Relaxed structures from a DFT study of interstitial O near the interface of SiO2 on 4H-SiC(1-100)

They can include metastable forms and reference structures, such as a clean host or a free molecule. Learned potentials proposed many of the starting structures, and made any amorphous part.

A periodic cell (C160H8O139Si224, charge -1, net moment 1 μB), relaxed in HSE06:
531
Lattice="12.3112 10.0772 0 -12.3112 10.0772 0 -0.1149 0.7693 25.09" pbc="T T T"
Si -4.679 15.229 0.142
Si -4.683 5.157 0.211
Si 4.536 5.275 0.178
C -4.545 7.062 0.214
C 7.768 7.066 0.2
C -7.703 7.182 0.173
C 1.497 7.178 0.249
C 4.616 7.189 0.157
H -9.269 10.021 0.186
H 3.043 10.025 0.185
Si 4.526 15.346 0.186
Si 1.487 5.288 0.326
Si 1.482 15.366 0.333
C 1.493 17.256 0.253
Si -1.56 5.139 0.373
C -1.567 7.029 0.38
Si -1.553 15.22 0.359
C -1.564 17.115 0.377
C -6.225 14.649 1.045
Si 3.035 2.783 1.134
Si -9.252 7.757 1.141
Si -6.143 7.762 1.067
Si 3.066 7.758 1.133
Si 6.174 7.763 1.058
Si -6.208 12.764 1.142
Si 3.029 12.858 1.136
C -3.155 14.616 1.127
C 6.075 14.649 1.071
Si -0.009 2.644 1.173
Si -3.121 2.692 1.245
C -3.154 4.537 1.153
C -0.004 4.531 1.189
C 3.043 4.675 1.194
Si 9.216 7.748 1.208
Si -3.094 7.751 1.211
Si -0.025 7.755 1.19
C -9.261 9.626 1.21
C -6.138 9.646 1.174
C -3.113 9.647 1.196
C -0.07 9.634 1.209
C 3.049 9.627 1.208
C 9.196 9.648 1.193
C 6.174 9.65 1.172
Si -0.012 12.724 1.174
Si -3.12 12.772 1.235
Si 6.099 12.765 1.155
C -0.006 14.61 1.194
C 3.037 14.75 1.201
Si -0.027 17.833 1.195
C -0.071 19.712 1.209
C 1.537 2.084 2.042
Si -7.712 10.277 2.031
Si 4.599 10.276 2.03
C -7.753 12.176 2.013
C 1.532 12.161 2.044
C 4.553 12.175 2.016
C -1.562 2.077 2.085
Si -10.806 10.268 2.051
Si -4.641 10.263 2.099
Si -1.583 10.26 2.107
Si 1.505 10.268 2.052
Si 7.67 10.262 2.099
Si 10.727 10.259 2.106
C -4.673 12.16 2.075
C -1.564 12.154 2.084
C 7.637 12.159 2.08
Si -6.2 5.215 2.887
Si -3.127 5.21 2.93
Si 6.119 5.214 2.869
C -6.159 7.113 2.866
C 3.06 7.137 2.924
C 6.153 7.114 2.858
Si -3.128 15.286 2.913
C 3.057 17.214 2.93
Si -0.022 5.199 2.958
Si 3.053 5.25 2.954
C -3.1 7.106 2.962
C -0.021 7.099 2.951
Si -0.026 15.276 2.959
Si 3.048 15.326 2.96
C -3.099 17.182 2.958
C -0.021 17.177 2.955
Si -1.564 2.702 3.842
Si 1.52 2.706 3.822
C -4.665 4.593 3.812
C -1.578 4.59 3.826
C 1.518 4.596 3.849
C 4.594 4.6 3.807
Si -4.644 7.735 3.82
Si -1.559 7.731 3.843
Si 1.518 7.746 3.827
Si 4.609 7.75 3.785
Si 7.668 7.732 3.815
Si -7.704 7.751 3.79
C -10.806 9.634 3.829
C -7.711 9.64 3.812
C 1.504 9.634 3.829
C 4.599 9.639 3.81
Si -7.734 12.787 3.801
Si -4.656 12.782 3.832
Si -1.567 12.78 3.841
Si 1.515 12.783 3.823
Si 4.572 12.785 3.805
Si 7.655 12.782 3.836
C -4.663 14.67 3.803
C -1.583 14.667 3.822
C 4.587 14.676 3.816
Si -1.56 17.806 3.843
Si 1.517 17.823 3.832
C -4.639 9.623 3.855
C -1.571 9.62 3.862
C 7.672 9.621 3.853
C 10.74 9.619 3.861
C 1.514 14.673 3.853
Si -0.026 0.184 4.725
C -0.024 2.082 4.714
Si -9.258 10.262 4.702
Si -6.183 10.265 4.712
Si -3.104 10.26 4.738
Si -0.028 10.262 4.726
Si 3.051 10.261 4.701
Si 6.127 10.263 4.71
Si 9.207 10.258 4.736
C -9.261 12.158 4.703
C -6.195 12.158 4.695
C -3.109 12.157 4.722
C -0.028 12.159 4.715
C 3.046 12.157 4.705
C 6.114 12.157 4.694
C 9.204 12.156 4.72
Si -4.651 5.227 5.591
Si -1.571 5.226 5.601
Si 1.51 5.227 5.62
Si 4.594 5.228 5.583
C -7.712 7.125 5.577
C -4.642 7.119 5.595
C -1.563 7.116 5.614
C 1.514 7.121 5.61
C 4.6 7.124 5.573
C 7.669 7.118 5.591
Si -4.65 15.304 5.586
Si -1.575 15.303 5.6
Si 1.505 15.305 5.623
Si 4.588 15.305 5.59
C -1.563 17.193 5.614
C 1.513 17.199 5.614
Si -0.032 2.709 6.484
C -3.105 4.597 6.483
C -0.04 4.598 6.499
C 3.058 4.598 6.497
Si -6.177 7.748 6.475
Si -3.102 7.746 6.492
Si -0.029 7.744 6.504
Si 3.061 7.743 6.481
Si 6.135 7.746 6.472
C -9.261 9.633 6.48
C -6.178 9.635 6.482
C -3.097 9.634 6.506
C -0.03 9.632 6.499
C 3.047 9.632 6.479
C 6.132 9.634 6.479
C 9.215 9.633 6.503
Si -9.264 12.784 6.473
Si -6.185 12.784 6.461
Si -3.102 12.785 6.494
Si -0.036 12.786 6.486
Si 3.041 12.784 6.473
Si 6.124 12.783 6.459
Si 9.211 12.785 6.491
C -6.188 14.671 6.467
C -3.108 14.674 6.486
C -0.044 14.675 6.501
C 3.051 14.675 6.5
C 6.12 14.671 6.467
Si -3.103 17.821 6.491
Si -0.03 17.821 6.505
Si 3.06 17.821 6.485
C -0.027 19.709 6.497
C -7.72 12.158 7.329
C 4.587 12.157 7.324
C 7.664 12.16 7.348
C -1.558 2.091 7.392
C 1.5 2.082 7.356
Si -10.801 10.265 7.373
Si -7.72 10.264 7.355
Si -4.639 10.268 7.372
Si -1.559 10.27 7.397
Si 1.507 10.265 7.375
Si 4.588 10.262 7.35
Si 7.672 10.266 7.366
Si 10.754 10.269 7.392
C -4.647 12.161 7.356
C -1.562 12.168 7.398
C 1.496 12.16 7.358
C -6.168 7.121 8.243
C 6.144 7.12 8.24
Si -6.186 15.305 8.236
Si 6.12 15.306 8.233
Si -3.102 5.233 8.261
Si -0.048 5.23 8.281
Si 3.058 5.226 8.283
C -3.1 7.126 8.267
C -0.037 7.122 8.287
C 3.062 7.121 8.267
Si -3.105 15.309 8.268
Si -0.053 15.306 8.285
Si 3.05 15.304 8.286
C -3.1 17.202 8.266
C -0.039 17.199 8.288
C 3.061 17.198 8.271
Si 1.49 2.702 9.123
C -4.656 4.6 9.09
C 1.491 4.593 9.146
Si -7.69 7.737 9.142
Si 1.514 7.747 9.15
Si 4.622 7.736 9.136
Si -4.637 7.755 9.147
Si 7.675 7.752 9.146
C -10.806 9.633 9.149
C -7.712 9.622 9.12
C -4.631 9.64 9.141
C 4.594 9.62 9.113
C 7.681 9.639 9.134
Si -7.715 12.787 9.083
Si -4.648 12.792 9.125
Si 1.484 12.779 9.127
Si 4.59 12.787 9.074
Si 7.662 12.79 9.113
C -4.657 14.678 9.105
Si -1.556 2.718 9.179
C -1.583 4.61 9.208
C 4.613 4.599 9.17
Si -1.58 7.753 9.181
C -1.554 9.643 9.174
C 1.501 9.634 9.152
C 10.761 9.642 9.167
Si -1.561 12.795 9.187
C -1.586 14.687 9.214
C 1.484 14.67 9.153
C 4.605 14.676 9.165
Si -1.581 17.829 9.183
Si 1.512 17.823 9.153
C -9.257 12.129 9.909
C 3.051 12.129 9.906
C 6.108 12.153 9.944
Si -9.249 10.232 10.005
Si 3.06 10.232 10.004
Si -6.181 10.274 9.992
Si -3.095 10.281 10.043
Si 6.127 10.27 9.978
Si 9.219 10.281 10.031
C -6.199 12.158 9.964
C -3.116 12.163 10.021
C 9.196 12.164 10.005
C -0.011 2.103 10.1
Si -0.022 10.275 10.084
C -0.016 12.18 10.107
Si -0.017 20.352 10.075
Si -4.666 5.242 10.835
Si 1.485 5.242 10.913
C -7.648 7.119 10.925
C -4.633 7.14 10.926
C 1.519 7.132 10.925
C 4.665 7.12 10.919
C 7.68 7.143 10.926
Si -4.666 15.319 10.858
Si 1.47 15.316 10.924
C 1.514 17.207 10.929
Si 4.655 5.227 10.985
Si -1.594 5.264 11.015
C -1.6 7.157 10.986
Si -1.598 15.339 11.024
Si 4.642 15.303 10.977
C -1.604 17.234 10.988
Si -9.271 12.783 11.607
Si 3.032 12.781 11.604
C 3.036 4.594 11.733
C 6.137 9.688 11.738
Si -6.239 12.771 11.722
Si 6.064 12.761 11.696
C 3.026 14.669 11.737
C -3.195 4.576 11.772
Si 3.112 7.704 11.764
Si -6.137 7.811 11.822
Si -0.03 7.766 11.802
Si 6.174 7.815 11.815
C -9.235 9.575 11.784
C 3.075 9.575 11.785
C -6.172 9.684 11.755
C -3.092 9.701 11.828
C 9.227 9.708 11.815
Si -3.104 12.769 11.795
Si 9.209 12.775 11.772
C -3.193 14.648 11.789
C 6.204 14.632 11.84
Si -0.034 17.843 11.807
Si 3.107 17.779 11.767
Si -0.007 2.762 11.915
C -0.043 4.657 11.921
Si -3.139 7.826 11.861
C -0.017 9.63 11.877
Si -0.018 12.835 11.926
C -6.1 14.644 11.885
C -0.057 14.732 11.942
Si -3.141 17.91 11.863
C -0.01 19.71 11.865
Si -7.718 10.288 12.642
Si 4.595 10.288 12.637
Si 7.651 10.347 12.635
C 1.611 12.132 12.645
C -7.794 12.176 12.584
C -4.707 12.207 12.64
C 4.513 12.179 12.581
C 7.604 12.211 12.607
C -1.576 2.104 12.686
C 1.62 2.06 12.653
Si -10.737 10.229 12.685
Si 1.571 10.226 12.687
Si -4.663 10.338 12.666
C -1.578 12.164 12.712
Si -1.552 10.292 12.784
Si 10.773 10.312 12.758
O -3.623 4.942 13.128
O -3.599 15.022 13.144
O 3.283 6.932 13.213
O 3.272 17.004 13.216
O -0.073 7.104 13.3
O -0.088 17.186 13.305
Si 2.997 5.343 13.437
O -5.926 7.503 13.446
O 6.373 7.512 13.437
Si 2.968 15.417 13.442
O -3.342 7.564 13.487
Si 7.147 14.522 13.502
O -3.356 17.667 13.487
Si 0.088 5.512 13.611
Si -5.131 14.54 13.58
H -1.645 2.478 13.715
H -1.645 12.552 13.738
Si 0.05 15.595 13.651
O 2.133 2.535 13.931
O 2.117 12.611 13.921
O -4.987 12.915 13.88
O 7.313 12.91 13.851
H -7.679 9.834 14.046
H 4.639 9.835 14.041
O 7.6 9.754 14.144
Si -8.536 12.87 14.121
Si 3.754 12.866 14.116
O 1.572 5.254 14.177
O -10.563 9.72 14.212
O -4.701 9.721 14.175
O 1.733 9.718 14.215
O 1.547 15.336 14.188
O 4.019 4.417 14.298
Si -4.653 8.095 14.32
Si 7.637 8.128 14.31
O -1.502 9.807 14.345
O 10.883 9.883 14.324
O 3.984 14.49 14.312
O -5.708 5.107 14.832
O -0.905 5.101 14.814
O -0.942 15.212 14.857
O -5.543 15.192 14.968
O -8.084 12.192 15.485
O 4.174 12.18 15.487
O 2.794 7.743 15.739
Si 1.763 9 15.664
O 2.81 17.82 15.728
Si 1.774 19.077 15.658
O -4.647 7.801 15.905
O 7.594 7.898 15.892
O 0.234 8.529 15.947
Si -1.131 9.412 15.88
O 0.244 18.607 15.931
Si -1.102 19.524 15.854
O -1.228 3.089 16.439
Si -0.929 4.676 16.376
O 5.067 6.396 16.434
Si -1.052 14.797 16.437
Si 6.111 15.226 16.369
O -7.212 6.412 16.47
O 9.906 8.8 16.48
O -1.313 13.193 16.457
Si -6.113 15.291 16.498
O -2.355 8.668 16.598
O -10.002 10.088 16.746
O -0.81 10.713 16.748
Si -8.312 7.527 16.824
Si 3.999 7.52 16.822
O 2.281 10.09 16.753
O 11.595 10.7 16.778
Si -8.043 12.936 16.927
Si 4.171 12.928 16.926
O -6.754 13.872 16.977
O 5.467 13.869 16.962
O 3.017 3.868 17.124
O 0.501 4.926 17.132
O -2.142 5.413 17.124
O -7.665 9.019 17.078
O 4.624 9.025 17.081
O 2.937 13.951 17.119
O -4.844 5.214 17.193
Si -3.804 8.322 17.229
Si 8.482 8.45 17.176
O 0.409 15.018 17.175
O -2.259 15.523 17.167
Si -0.631 12.121 17.448
Si -0.553 2.032 17.462
O -4.946 15.547 17.514
O 0.992 2.429 17.711
Si -8.688 10.148 17.709
Si 3.593 10.143 17.716
O 0.925 12.503 17.666
Si 1.585 3.929 17.843
Si 1.496 14.007 17.841
O 7.777 9.768 17.903
O -8.091 11.642 17.911
O 4.165 11.649 17.923
Si -3.501 5.494 17.997
O -4.56 9.568 17.975
O 3.26 7.107 18.21
O 3.248 17.189 18.2
O -3.639 7.098 18.312
Si -3.485 15.679 18.292
O -3.622 17.399 18.261
O -1.228 2.136 18.915
O -1.243 12.158 18.926
O -3.631 13.972 18.882
O -3.455 4.357 19.162
O -9.079 9.593 19.182
O 3.209 9.589 19.19
O 1.829 4.33 19.386
O 1.772 14.369 19.392
Si -9 8.009 19.548
Si -4.328 10.092 19.53
Si 7.998 10.219 19.467
Si 3.346 8.008 19.553
O -2.744 9.696 19.625
O 9.568 9.824 19.636
O 7.865 11.874 19.794
O -2.927 15.817 19.85
O -4.524 11.683 19.904
O -7.556 7.699 20.188
O 4.813 7.746 20.159
Si -3.828 13.196 20.267
Si 8.553 13.309 20.322
O -0.618 8.13 20.37
O 6.991 9.315 20.423
O 2.034 17.716 20.429
O -0.643 18.242 20.368
Si -1.017 2.15 20.52
O 2.086 7.613 20.46
O -5.316 9.162 20.473
Si -1.067 12.21 20.528
Si -1.647 9.346 20.749
Si -1.67 19.452 20.747
Si 1.218 4.327 20.879
Si 1.164 14.396 20.887
O 0.21 3.073 21.015
O -0.787 10.689 21.04
O 11.525 10.713 21.047
O 0.14 13.156 21.043
O -2.392 2.789 21.07
O 0.414 5.728 21.074
Si 0.625 7.337 21.077
Si -6.25 7.974 21.088
Si 6.122 8.059 21.052
O -2.47 12.768 21.073
O 0.399 15.815 21.082
Si 0.583 17.421 21.068
O -5.449 6.575 21.278
O 6.953 6.689 21.264
O -4.533 14.211 21.401
O 7.796 14.215 21.471
O 2.438 4.13 21.961
O -2.63 8.959 21.968
O 9.658 8.978 21.96
O 2.4 14.198 21.965
Si -4.458 15.689 22.1
Si -4.526 5.601 22.191
O -3.105 6.416 22.358
O 5.495 8.373 22.511
O -3.059 16.496 22.453
O 0.642 7.89 22.584
O -6.843 8.295 22.551
O 0.63 17.971 22.579
Si -2.95 7.875 23.081
O -9.377 8.971 23.144
O 2.943 8.976 23.136
Si -2.943 17.976 23.092
Si 2.744 4.501 23.503
Si 2.727 14.575 23.501
Si -7.84 8.914 23.631
Si 4.487 8.933 23.611
O -4.989 5.434 23.749
Si 1.414 8.79 23.655
O -11.546 10.298 23.705
O 0.769 10.297 23.706
O -7.328 10.47 23.75
O -4.989 15.52 23.678
Si 1.401 18.863 23.655
O 4.087 5.416 23.765
O 4.969 10.498 23.759
O 4.08 15.485 23.771
O 1.458 5.409 23.924
O -4.318 8.224 23.93
O 8.005 8.283 23.939
O -1.812 10.935 23.918
O -4.658 10.965 23.885
O 7.648 10.994 23.879
O 10.495 10.954 23.913
O 1.453 15.493 23.929
H -1.587 15.568 24.044
H -1.63 5.488 24.054
O -1.675 8.092 24.064
O -1.663 18.216 24.071
Si -0.328 1.033 24.581
O 2.864 3.259 24.582
Si -0.325 11.11 24.582
Si -6.133 11.181 24.568
Si 6.174 11.197 24.571
Si -3.236 11.278 24.618
Si 9.072 11.285 24.62
O 2.852 13.336 24.584
O -0.087 2.649 24.787
O -0.09 12.726 24.788
O -6.353 12.786 24.762
O 5.956 12.802 24.768
O -3.224 12.895 24.831
O 9.087 12.905 24.836
